DFT results

Formula; Symmetry; Case; Method; Remark; Electron effective mass [m_e]
yavapaiite-type BaGeP2O8; C2/m; -2% uniaxial strain along [100]; DFT (PBEsol); -; 0.62
monoclinic GaAlO3; Cm; -; DFT (PBE); -; 0.31
tetragonal BaSrMoWO8; I-4; on the lattice of BaCaMoWO8; DFT (PBEsol); -; 2.16
orthorhombic CaPbSn2O6; Pmm2; -; PBE+D3(BJ); -; 0.25
tetragonal Ca4BiSbO; I4mm; -; DFT (PBEsol); -; 0.21
orthorhombic Pb2ZrTiO6; Pmm2; -; r2SCAN meta-GGA; doubtful; 1.25
orthorhombic FeS2; Pnnm; on the lattice of FeSe2; r2SCAN meta-GGA; -; 1.76
GeSi4C5; I-4; -; AM05; doubtful; 0.30
tetragonal HfZrGe2O8; I-4; +0.75% biaxial strain in the (100) plane; DFT (PBEsol); doubtful; 0.82
KScZr2O6; P4/mmm; -; r2SCAN meta-GGA; -; 0.94
chalcopyrite BeSiAs2; I-42d; -; GLLB-SC; doubtful; 0.33
rhombohedral Cu3TeS3Cl; R3m; -; LAK; -; 0.41
trigonal ordered Ga0.5Al0.5As; P3m1; -; r2SCAN+D3(BJ); -; 0.08
SnGeSi2O8; Imm2; -; MS2; -; 0.30
InGaSe2; P-6m2; -0.8% biaxial strain in the (0001) plane; r2SCAN+D3(BJ); -; 0.13
ilmenite-type CaSnO3; -; at 12 GPa; DFT (PBEsol); -; 0.38